{"formula": "monoclinic AlSc6N7", "sg": "C2/m, monoclinic", "xc": "SevenNet-l3i5+D3(BJ) (machine-learned potential)", "lowest zone-centre optic mode frequency (negative when imaginary) [cm⁻¹]": -69.58}
{"formula": "orthorhombic Zn5Mg2Te7", "sg": "Imm2, orthorhombic", "case": "neutral V(Zn) defect (site 2 of 3), 28-atom supercell", "xc": "DSH", "remark": "doubtful: the moment doesn't fit the electron count, so bands are partly filled on this k-mesh", "calculated maximum gap around the Fermi energy [eV]": 2.011, "calculated highest occupied to lowest unoccupied eigenvalue gap [eV]": 0.000, "total magnetization of the cell [Bohr magnetons]": 1.5, "largest local magnetic moment (spin contribution) [Bohr magnetons]": 0.279}
{"formula": "Co4V2Si3Ge", "sg": "Amm2", "xc": "PET-OMat-S (machine-learned potential)", "bulk modulus B [GPa]": 181}
{"formula": "KPF6", "sg": "R-3", "case": "(11-20) surface, 14.6 Å film", "xc": "vdW-DF-cx", "remark": "doubtful: it includes the strain energy of another functional's geometry", "surface energy γ [J/m2]": 0.30}